formula & space group & case & theory & remark & result \\
\hline
In4Se3S & P3m1, no. 156 & - & PBE+D3(BJ) & - & lowest optical phonon at the zone centre (negative if imaginary) 18.25 cm⁻¹ \\
CdS & P63/mmc & - & DFT (PBEsol) & - & lowest optical phonon at the zone centre (negative if imaginary) 59.69 cm⁻¹ \\
Sn3GeC2 & Imm2 & - & DFT (PBE) & - & lowest optical phonon at the zone centre (negative if imaginary) 41.52 cm⁻¹ \\
SiGeSeS3 & P1, no. 1 & - & PET-MAD-S 1.6 (machine-learned potential) & - & lowest optical phonon at the zone centre (negative if imaginary) 82.23 cm⁻¹ \\
SnPtS4 & P2/m, no. 10 & biaxial ε_∥ = -0.5%, (100) plane & PET-OMat-S+D3(BJ) (machine-learned potential) & - & lowest optical phonon at the zone centre (negative if imaginary) 102.0 cm⁻¹ \\
Ba3GeSe4 & P4/mmm, no. 123 & - & DFT (PBEsol) & - & lowest optical phonon at the zone centre (negative if imaginary) -140.9 cm⁻¹ \\
MgZnO2 & R-3m & +2% uniaxial strain along [1-100], other dimensions held & DFT (PBEsol) & - & lowest optical phonon at the zone centre (negative if imaginary) 149.3 cm⁻¹ \\
Cd4HgS5 & Imm2, no. 44 & biaxial ε_∥ = +3%, (001) plane & Stillinger-Weber (force field) & - & lowest optical phonon at the zone centre (negative if imaginary) 66.10 cm⁻¹ \\
orthorhombic PtSi & - & biaxial ε_∥ = -1%, (001) plane & DFT (PBEsol) & - & lowest optical phonon at the zone centre (negative if imaginary) 22.31 cm⁻¹ \\
InLiO & P4/mmm, no. 123 & pressure: 7.5 GPa & DFT-LDA & - & lowest optical phonon at the zone centre (negative if imaginary) 75.73 cm⁻¹ \\
Be3La2P4 & P-6m2, no. 187 & - & DFT (PBE) & - & lowest optical phonon at the zone centre (negative if imaginary) 35.32 cm⁻¹ \\
α-cristobalite SiO2 & - & - & r2SCAN meta-GGA & - & lowest optical phonon at the zone centre (negative if imaginary) 51.06 cm⁻¹ \\
CdSnO3 & R32, no. 155 & biaxial ε_∥ = +3%, (0001) plane & DFT (PBEsol) & - & lowest optical phonon at the zone centre (negative if imaginary) 71.99 cm⁻¹ \\
Al4SbPAs2 & Pm, no. 6 & biaxial ε_∥ = -2%, (001) plane & GFN1-xTB (tight binding) & - & lowest optical phonon at the zone centre (negative if imaginary) -46.59 cm⁻¹ \\
SrBi2O6 & P-31m, no. 162 & uniaxially strained by +3% along [0001], zero transverse strain & DFT (PBEsol) & - & lowest optical phonon at the zone centre (negative if imaginary) 82.02 cm⁻¹; mean electronic relative permittivity 4.411; long-wavelength refractive index (mean over directions) 2.100 \\
PNbS4 & I-4, no. 82 & - & DFT (PBEsol) & - & lowest optical phonon at the zone centre (negative if imaginary) 98.46 cm⁻¹ \\
LaYAl2O6 & P4/mmm, no. 123 & - & MACE-MPA-0 (machine-learned potential) & - & lowest optical phonon at the zone centre (negative if imaginary) -165.8 cm⁻¹ \\
Sn2HfZrO6 & P4mm & - & SevenNet-0 (machine-learned potential) & - & lowest optical phonon at the zone centre (negative if imaginary) -102.4 cm⁻¹ \\
Sn2ScTaO6 & P4/mmm, no. 123 & - & DFT-LDA & - & lowest optical phonon at the zone centre (negative if imaginary) -202.4 cm⁻¹; mean electronic relative permittivity 7.933 \\
PdNi6AuIn4 & Pmm2, no. 25 & - & SevenNet-0 (machine-learned potential) & - & lowest optical phonon at the zone centre (negative if imaginary) -46.40 cm⁻¹ \\
Ga5ScN6 & R3, no. 146 & - & MACE-MPA-0+D3(BJ) (machine-learned potential) & - & lowest optical phonon at the zone centre (negative if imaginary) 133.1 cm⁻¹ \\
WSi3O8 & C2/m, no. 12 & - & DFT (PBE) & - & lowest optical phonon at the zone centre (negative if imaginary) 169.2 cm⁻¹ \\
KLiNb2O6 & R3, no. 146 & - & MACE-MPA-0+D3(BJ) (machine-learned potential) & - & lowest optical phonon at the zone centre (negative if imaginary) 74.54 cm⁻¹ \\
Ta3WSe8 & Cmmm, no. 65 & - & PET-OMAD-S (machine-learned potential) & - & lowest optical phonon at the zone centre (negative if imaginary) -79.95 cm⁻¹ \\
MoSe2 & - & two-dimensional structure, biaxial strain ε_∥ = -0.5% & DFT (PBEsol) & - & lowest optical phonon at the zone centre (negative if imaginary) 168.1 cm⁻¹ \\
GeSb2Se2Te2 & R3m, no. 160 & - & rVV10 & - & lowest optical phonon at the zone centre (negative if imaginary) 32.17 cm⁻¹ \\
PdNi2 & P-3m1, no. 164 & - & DFT (PBEsol) & - & lowest optical phonon at the zone centre (negative if imaginary) 99.55 cm⁻¹ \\
Ga2BAs3 & Imm2, no. 44 & biaxial ε_∥ = -1%, (010) plane & DFT-LDA & - & lowest optical phonon at the zone centre (negative if imaginary) 78.40 cm⁻¹ \\
Ta2MoCo9 & R3m, no. 160 & - & MACE-MPA-0 (machine-learned potential) & - & lowest optical phonon at the zone centre (negative if imaginary) 85.10 cm⁻¹ \\
TiO2 (anatase) & - & - & MACE-MPA-0+D3(BJ) (machine-learned potential) & - & lowest optical phonon at the zone centre (negative if imaginary) 112.1 cm⁻¹ \\
Sn2GePb & I212121, no. 24 & - & PET-OMat-S (machine-learned potential) & - & lowest optical phonon at the zone centre (negative if imaginary) 26.51 cm⁻¹ \\
GaN & P-6m2, no. 187 & - & vdW-DF-C09 & doubtful: it relaxed to a cell whose proportions differ from the given one's by over 8% & lowest optical phonon at the zone centre (negative if imaginary) -182.5 cm⁻¹ \\